Crystal & Symmetry & Method & Calculated bandgap [eV] \\
\hline
TiTa$_{2}$NbCo$_{8}$ & P3m1, #156 & revTPSS & 0.00 \\